Simulation summary

1. CsAs2Cl7 (Pnma): r²SCAN volume 32.0 Å³ per atom
2. rhombohedral ZrW2B6 (R-3m): r²SCAN volume 9.5 Å³ per atom
3. orthorhombic CuMg2NiO4 (Imma): HSE volume 9.3 Å³ per atom
4. Zn3HfPN5 (P21): r²SCAN+rVV10 volume 11.4 Å³ per atom